PBEsol+D3(BJ) run on Ag2Ga2STe3 (P3m1) (remark: doubtful: it includes the strain energy of another functional's geometry) finished: E_f = 0.07 eV/atom
r2SCAN run on Sn₃S₂Se₄ (P3̄m1) (remark: doubtful: it includes the strain energy of another functional's geometry) finished: E_f = -0.44 eV/atom
rVV10 run on TiMoS4 (R3m) finished: E_f = -1.12 eV/atom
HSE06 run on TaW2Mo5 (I4/mmm) (remark: doubtful: it includes the strain energy of another functional's geometry) finished: E_f = -0.09 eV/atom
r2SCAN+rVV10 run on Sr2Nb2O7 (Cmc21) finished: E_f = -3.25 eV/atom
PBEsol run on GaTa₂Si (R3m) finished: E_f = -0.01 eV/atom
r2SCAN run on SnCdPAs (R3m) finished: E_f = -0.15 eV/atom
r2SCAN+rVV10 run on SnWS2Se2 (P-6m2) finished: E_f = -0.41 eV/atom
PET-MAD-S 1.6 (machine-learned potential) run on AgK₂F₃ (Immm) finished: E_f = -2.34 eV/atom
MACE-MPA-0 (machine-learned potential) run on In2Al4Sb3As3 (P3m1) finished: E_f = -0.21 eV/atom
PBEsol run on MgScHf (P4/nmm) finished: E_f = -0.03 eV/atom
PBEsol run on Mo₃P (Pm3̄n) finished: E_f = -0.24 eV/atom
LDA run on MgAsTe (Pmn2₁) (remark: doubtful: it includes the strain energy of another functional's geometry) finished: E_f = -0.29 eV/atom
r2SCAN run on Bi₂Sr₃ (P3̄m1) finished: E_f = -1.10 eV/atom
AM05 run on PtCo₂Mn₉ (P3̄m1) (remark: doubtful: it includes the strain energy of another functional's geometry) finished: E_f = -0.03 eV/atom
MS-B86bl run on K2PtCl6-type TiRb₂Cl₆ finished: E_f = -1.81 eV/atom; vs experimental value: formation enthalpy = -2.035 eV/atom
r2SCAN run on Ti₂TaC₃ (P6̄m2) finished: E_f = -0.32 eV/atom
LDA run on WGa2 (Cmcm) (remark: doubtful: it includes the strain energy of another functional's geometry) finished: E_f = 0.00 eV/atom
SOGGA run on W2CuPt (P4/mmm) finished: E_f = 0.10 eV/atom
r2SCAN run on YZr2B6 (P6/mmm) finished: E_f = -0.91 eV/atom
SevenNet-0 (machine-learned potential) run on CaPbHf2O6 (Imm2) finished: E_f = -3.01 eV/atom
PBEsol run on AgNb₂C (P6₃/mmc) finished: E_f = -0.29 eV/atom
r2SCAN run on LaCaNaBr₆ (P3) finished: E_f = -2.28 eV/atom
MS-B86bl run on In₂Ti₆N (P4/mmm) finished: E_f = -0.55 eV/atom